First-principles data

Formula; Case; Functional; Remark; Result
Σ3 asymmetric tilt grain boundary joining (22-1) and (001) planes about a [1-10] tilt axis in CsCl-type IrAl; -; RPBE; not checked against measurements; ideal work of separation 3.25 J m⁻²
Σ59 (553)[1-10] symmetric tilt grain boundary in bcc W; -; RPBE; not checked against measurements; ideal work of separation 4.30 J m⁻²
CsCl-type NiAl(110)/6.9 C atoms per nm²/CsCl-type NiAl(110) junction; stack given from the bottom upwards, close-packed rows aligned; GGA-PBEsol; "the same calculation in r2SCAN missed its lab check; an idealized interface; a lower structure may exist"; work of separation W_sep at the weakest plane 2.84 J m⁻²
face-centred cubic Ir(111) / B / face-centred cubic Ir(111) stack with B at 6.9 × 10¹⁴ cm⁻²; layers from bottom to top, close-packed rows in parallel, the two leads related by a twin; GGA-PBEsol; "the same calculation in r2SCAN missed its lab check; an idealized interface"; work of separation W_sep at the weakest plane 5.00 J m⁻²
(301)[010] symmetric tilt boundary of C11b-WSi2; -; RPBE; not checked against measurements; ideal work of separation 3.22 J m⁻²
Ir2Si-terminated MnP-type IrSi(101) / 7.3 F atoms per nm² / Ir2Si-terminated MnP-type IrSi(101) junction; layers from bottom to top, close-packed rows in parallel, the two leads related by a twin; GGA-PBEsol; "the same calculation in r2SCAN missed its lab check; an idealized interface; the parted faces rebuild; a lower structure may exist"; work of separation W_sep at the weakest plane 2.18 J m⁻²
Σ7 (111) twist grain boundary in fluorite CoSi2; -; GGA-PBEsol; "not checked against measurements; may include another fault beside the boundary; a lower structure may exist"; ideal work of separation 2.42 J m⁻²
Σ7 (321)[-111] symmetric tilt grain boundary in fcc Ag; -; GGA-PBEsol; not checked against measurements; ideal work of separation 1.77 J m⁻²